{"formula": "alpha-tungsten monoboride", "sg": "I4₁/amd", "xc": "DFT-PBEsol", "total magnetic moment per atom [μB per atom]": 0.0}
{"formula": "chalcopyrite copper indium telluride", "case": "elements: metals", "xc": "DFT-r2SCAN", "energy cost of the most favourable interchange of two atoms of different species [eV]": 0.72}
{"formula": "tetragonal BiScSe", "sg": "P4/nmm", "xc": "DFT-r2SCAN", "mass per unit volume [g/cc]": 7.18, "energy above the convex hull of competing phases [meV per atom]": 124, "crystal binding energy relative to isolated atoms [eV/atom]": 4.10, "electronic DOS g(E_F) [per eV per atom]": 0.46}
{"formula": "CaZr2Rh3", "sg": "P4/mmm", "case": "(001) surface", "xc": "DFT-r2SCAN", "specific surface energy [J m-2]": 1.0}
{"formula": "Zr14Al28C34F", "sg": "R3", "case": "no spin", "xc": "DFT-r2SCAN", "V/N [Å³/atom]": 12}
{"formula": "orthorhombic AuLiS", "sg": "Fddd", "xc": "DFT-r2SCAN", "mass per unit volume [g/cc]": 6.85, "energy above the convex hull of competing phases [meV per atom]": -6, "crystal binding energy relative to isolated atoms [eV/atom]": 3.48}
{"formula": "MgZn3S4", "sg": "P-43m", "xc": "r2SCAN+U, scaled to measurement", "photoluminescence (PL) emission energy of divalent manganese from r2SCAN with a Hubbard U correction [eV]": 2.18}
{"formula": "LuGaO3", "sg": "P63cm", "xc": "PBE0", "E_g^PBE0 [eV]": 5.34}